glassy Nb2O5, reaction Nb-O + H2S → Nb-SH + H-O of one molecule with one Nb-O bond, pre-reactive complex, one site selected for low ETS: d(Nb–O) = 3.39 Å, CN(attacked Nb) = 5 O, CN(leaving O) = 2 Nb, angles to the bond 113° and 134° by r²SCAN+rVV10 (remark: a learned potential made the glass; other bonds change too) → Bader charge of the attacked Nb 2.75 e, Bader charge of the leaving O -1.09 e, Bader charge of the molecule's S -0.06 e, Bader charge of the transferred H 0.00 e